First-principles data

When GeSi₂O₆ (C2) (ε = +2.4% along [100], all other strain components zero) is calculated with MACE-MPA-0 (machine-learned potential), the strain energy is 1.986 meV per atom and the uniaxial stress (tension positive) is 1.929 GPa.
When ordered Ga₀.₅Al₀.₅As₀.₅Sb₀.₅ (P3m1) is calculated with GW (G0W0 from PBE), the calculated minimum direct energy gap is 0.773 eV.